{"compound": "rhombohedral caesium metaborate (CsBO2)", "space_group": "R-3c", "method": "r2SCAN", "average Bader volume of Cs [Å^3]": 35.2, "average Bader volume of B [Å^3]": 1.9, "average Bader volume of O [Å^3]": 18.9}